First-principles data

We ran HSE03 on a (001)-cut slab of CoNi2 (thickness ≈ 10 Å, Si substituted for the outermost Ni) and found that its density of states within about 0.2 eV of the Fermi level is 0.340 states/eV per atom, its spin polarisation near the Fermi level is -16.27 % and its largest spin moment on one atom is 2.197 μB.